First-principles data

compound; space group; case; method; remark; result
Ca2PF; Pmmn, orthorhombic; -; HSE; without LO-TO splitting; ω_max(Γ) 335 1/cm
SrPt2Al; R-3m, rhombohedral; -; PET-MAD-S 1.6 (machine-learned potential); -; E_f -1.00 eV/atom
In2ScAsS3; Cm, monoclinic; -; GGA-PBEsol; -; "Hill-averaged shear modulus G_H 9.87 GPa; E_VRH 25.75 GPa; maximum phonon frequency at Γ (simulation cell) 400.8 1/cm; polycrystalline Poisson's ratio ν (Hill average) 0.304; v_L (polycrystal) 3.047 km s⁻¹; v_t (polycrystal) 1.617 km s⁻¹"
Ta7Mo; Cmmm, orthorhombic; biaxially strained by -1.6% in the (010) plane; r²SCAN; -; "near-Fermi-level density of states (DOS, window half-width ≈ 0.2 eV) 1.136 states/eV per atom; strain-induced change in total energy 8.221 meV/atom; average in-plane stress (σ_xx + σ_yy)/2 (tensile > 0) -4.694 GPa"